Sr₂ZnNAs (P2₁/m, no. 11), (010) facet, slab thickness = 8.0 Å; PBEsol; valence band maximum below the vacuum level: 3.52 eV
Ag₂SnSe₃ (Imm2, no. 44), (010) facet, slab thickness = 6.3 Å; PBEsol; valence band maximum below the vacuum level: 5.13 eV
CdAs₂ (P4₁2₁2, no. 92), (001) facet, slab thickness = 5.1 Å; LDA; valence band maximum below the vacuum level: 4.91 eV
PbTe (P6₃/mmc, no. 194), (112̄0) facet, slab thickness = 11.2 Å; HISS; valence band maximum below the vacuum level: 4.70 eV; vs lab value: PbTe (Fm-3m): ionisation energy = 5 eV (sum of gap and electron affinity)
KInSe (Cmcm, no. 63), (110) facet, slab thickness = 11.8 Å; HSE06; valence band maximum below the vacuum level: 4.07 eV
MgCdZnS₃ (P6₃mc, no. 186), (101̄0) facet, slab thickness = 6.9 Å; LDA; valence band maximum below the vacuum level: 4.37 eV
SrSbAsO6 (P312), (11-20) surface, 10.2 Å film; PBEsol+D3(BJ); valence band maximum below the vacuum level: 7.13 eV
Cd₃SSeTe (Imm2, no. 44), (100) facet, slab thickness = 8.7 Å; WC; valence band maximum below the vacuum level: 5.44 eV
FeSeS (P2₁3, no. 198), (001) facet, slab thickness = 5.5 Å; r2SCAN+rVV10; valence band maximum below the vacuum level: 5.12 eV
BaCuBiTe₃ (P2₁/m, no. 11), (010) facet, slab thickness = 8.8 Å; WC; valence band maximum below the vacuum level: 4.28 eV
RbNaMgO₂, (001) film, thickness ≈ 9 Å, indices referred to the ordered cell, K substituted for the outermost Rb; r²SCAN; valence band maximum below the vacuum level: 3.82 eV
ordered Ge₀.₇₅Si₀.₂₅ (P2₁/m, no. 11), (001) facet, 13.0-Å-thick slab passivated with hydrogen; PBEsol; valence band maximum below the vacuum level: 4.32 eV
Cs₂SrZn₂Se₄ (C2/m, no. 12), (110) facet, slab thickness = 12.2 Å; r²SCAN; valence band maximum below the vacuum level: 5.10 eV
ZrNH (F-43m), (110) surface, 7.0 Å film; HISS; valence band maximum below the vacuum level: 5.17 eV
YWN₃ (Ama2, no. 40), (010) facet, slab thickness = 7.2 Å; PBEsol; valence band maximum below the vacuum level: 4.72 eV
Ga₂SeTe₂ (Cc, no. 9), (010) facet, slab thickness = 10.5 Å; HSE06; valence band maximum below the vacuum level: 5.60 eV
AlB₂N₃, sheet; r²SCAN; valence band maximum below the vacuum level: 5.65 eV
MgCd2Zn2Se5 (R3m), (11-20) surface, 6.2 Å film; r²SCAN; valence band maximum below the vacuum level: 5.95 eV
Ra₂GeO₄ (I4/mmm, no. 139), (001) facet, slab thickness = 13.3 Å; PBEsol; valence band maximum below the vacuum level: 2.90 eV
GaAlSe₃ (Cmc2₁, no. 36), sheet, number of layers: 2; r2SCAN+D3(BJ); valence band maximum below the vacuum level: 6.35 eV
GeO₂ (C2/m, no. 12), (100) facet, slab thickness = 13.7 Å; LDA; valence band maximum below the vacuum level: 8.70 eV
Al₃P₂Sb (Imm2, no. 44), (010) facet, slab thickness = 12.1 Å; r²SCAN; valence band maximum below the vacuum level: 4.88 eV
CaPb₂Te₃ (Immm, no. 71), (010) facet, slab thickness = 16.0 Å; HSE12; valence band maximum below the vacuum level: 4.94 eV
CsRbPtC2 (P3m1), (11-20) surface, 11.0 Å film; rev-vdW-DF2; valence band maximum below the vacuum level: 2.16 eV
AlGeO3 (P-31m), (11-20) surface, 9.7 Å film; mTASK; valence band maximum below the vacuum level: 7.60 eV
MgGeN₂ (I4̄2d, no. 122), (110) facet, slab thickness = 5.0 Å; rev-vdW-DF2; valence band maximum below the vacuum level: 5.27 eV
Hf₂Pt₃S₇Se₃, neutral Pt on the Hf site (Pt(Hf)) (next to 1 S and 5 Se) in a sheet, 30-atom host supercell; PBEsol (remark: doubtful); valence band maximum below the vacuum level: 5.59 eV
Na₂ZnPH (P2₁/m, no. 11), (100) facet, slab thickness = 12.0 Å; LDA; valence band maximum below the vacuum level: 2.49 eV
Ca₄PbTe₅ (I4/mmm, no. 139), (100) facet, slab thickness = 6.7 Å; r²SCAN; valence band maximum below the vacuum level: 4.17 eV
ordered InP₀.₂₅As₀.₇₅ (Cm, no. 8), (010) facet, slab thickness = 4.3 Å; PBEsol; valence band maximum below the vacuum level: 5.18 eV
ordered In₀.₄Ga₀.₆As₀.₆Sb₀.₄ (Cm, no. 8), (010) facet, slab thickness = 8.5 Å; PBEsol; valence band maximum below the vacuum level: 4.75 eV
LiCN₄H₂O, sheet; PBEsol; valence band maximum below the vacuum level: 5.93 eV